Calculated properties

GGA-PBEsol run on delta-Pd2Al3 in P-3m1, neutral Al-on-Pd antisite, 30-atom cell, Pd-rich finished: energy of formation = 3.35 eV
GGA-PBE run on CaBGeP, slab cut parallel to the (100) plane, ca. 8 Å thick, in the ordered crystal's own setting, outermost Ge sites occupied by Pb (remark: doubtful) finished: N(E) within ~0.2 eV of E_F = 0.502 states/eV per atom
PW91 run on orthorhombic MoGeSi in Cmcm, (001) surface, d_slab = 11.6 Å finished: N(E) within ~0.2 eV of E_F = 0.571 states/eV per atom
GGA-PBE run on trigonal Ag₉Au₅ in P3m1, Au-site Hg (site 4 of 5), 20% Hg doping (remark: doubtful) finished: N(E) within ~0.4 eV of E_F = 0.284 states/eV per atom
HSE06@PBE run on trigonal MgZnSe₂ in P3m1, (112̄0) surface, d_slab = 8.2 Å finished: calculated energy gap = 3.38 eV
GGA-PBEsol run on trigonal InAl₂ in P3̄m1, (101̄0) surface, d_slab = 8.0 Å finished: E_surf = 0.69 J/m²
GGA-PBE run on FeSe, Se-site As in a sheet, 5.56% As doping (remark: doubtful) finished: thickness t measured between outermost atomic centres = 2.824 Å, average bond length at the dopant site (4 nearest neighbors) = 2.324 Å, change in the in-plane area per atom = -0.254 %
GGA-PBEsol run on orthorhombic CoFe in Cmmm, (010) surface, d_slab = 4.0 Å finished: E_surf = 2.56 J/m²
PBE+D3(BJ) run on TaWSe4 in P-6m2 finished: unit cell dimension a = 3.351 Å, c = 12.68 Å
GGA-PBE run on InBP2 in R3m, (11-20) surface, 7.3 Å film finished: electron affinity (EA) = 4.44 eV
PET-OMat-S (machine-learned potential) run on HfTi2NiSi4 in Pm finished: B_0 = 115 GPa
SCAN run on monoclinic Bi₂Sb₂S₃Te₃ in Cm, nanosheet, layer number N = 1 finished: ionization potential = 5.58 eV
GGA-PBE run on B20 NiSi in P2₁3, neutral Ni-site vacancy, 32-atom supercell, Si-rich conditions finished: energy of formation = 0.26 eV
r2SCAN+D4 run on RbBiTe2 in P63/mmc, neutral Rb interstitial, 32-atom cell, from the pure elements (remark: doubtful) finished: energy of formation = 0.70 eV
r²SCAN run on B19 MgCd (remark: doubtful) finished: average band velocity magnitude at E_F = 9.288 10⁵ m/s
GGA-PBE run on rutile MgF₂ in P4₂/mnm, neutral Mg-site vacancy, 24-atom supercell, F-rich conditions (remark: doubtful) finished: energy of formation = 2.28 eV
PET-OMat-S (machine-learned potential) run on MgSnI5Br, sheet (remark: doubtful: the cell and its end members may not have kept one structure) finished: ΔE_mix vs. isostructural 2D MgSnBr₆ and 2D MgSnI₆ = 1.997 meV per atom
GGA-PBEsol run on orthorhombic Hf₂Ti₂NbC₂N₃ in Imm2 finished: N(E) within ~0.4 eV of E_F = 0.334 states/eV per atom, energy of mixing ΔE_mix (reference states: Hf₂Ti₂NbN₅ and Hf₂Ti₂NbC₅, both in space group Imm2) = -52.74 meV per atom
SevenNet-0 (machine-learned potential) run on hexagonal Lu₅Sc₃Te in P6̄2m finished: C44 = 10.09 GPa, highest Gamma-point phonon wavenumber of the calculated cell = 142.2 cm-1, energy of mixing ΔE_mix (reference states: Lu₈Te and Sc₈Te, both in space group P6̄2m) = 7.786 meV per atom, ν (Hill average) = 0.390, longitudinal sound velocity v_l (polycrystalline) = 3.097 km/s, v_t (polycrystal) = 1.314 km/s
PET-OMat-S+D3(BJ) (machine-learned potential) run on monoclinic Cd₂ZnS₃ in C2 finished: V/N = 23.1 Å³/atom
optB88-vdW run on trigonal In₂GaP₃ in P3m1, (112̄0) surface, d_slab = 6.1 Å finished: ionization potential = 5.29 eV
PW91 run on TaWGe2Si2, (100) film, about 8 Å thick (on the ordered crystal's own axes), with C for the outermost Ge finished: vacuum work function = 4.55 eV
MACE-MPA-0+D3(BJ) (machine-learned potential) run on orthorhombic tridymite (SiO₂) in C222₁, (110) surface, d_slab = 13.1 Å finished: E_surf = 1.84 J/m² [lab value: SiO2 (amorphous): mean surface energy = 0.26 J/m² (296 K, total surface energy, anhydrous, heat of solution)]
revPBE run on cristobalite-type GeO₂ in P4₁2₁2, (001) surface, d_slab = 9.1 Å finished: electron affinity (EA) = 5.47 eV
HSE06@PBE run on tetragonal CdZn₂S₃ in I4̄m2, (100) surface, d_slab = 5.9 Å finished: ionization potential = 6.62 eV
PBE+D3(BJ) run on Sb2SeTe2 in R3m, sheet, 2 layers (remark: doubtful) finished: electron affinity (EA) = 4.90 eV
r²SCAN run on CsK3Cl4 in Im-3m finished: m_e* = 0.42 mₑ
PET-OMat-S (machine-learned potential) run on tetragonal IrCo₂Ga₃ in P4/mmm finished: V/N = 12.8 Å³/atom
rev-vdW-DF2 run on rhombohedral BiSbSeTe₂ in R3m, nanosheet, 3L finished: calculated E_g (direct) = 0.321 eV
GGA-PBEsol run on hcp Ti finished: N(E) within ~0.2 eV of E_F = 1.067 states/eV per atom, average band velocity magnitude at E_F = 2.747 10⁵ m/s
r²SCAN run on monoclinic K₂NaTaNb₂O₉ in Pm finished: m_e* = 0.51 mₑ
GGA-PBE run on HfNbO4 in Pmmn, (010) surface, 5.4 Å film finished: E_surf = 1.20 J/m²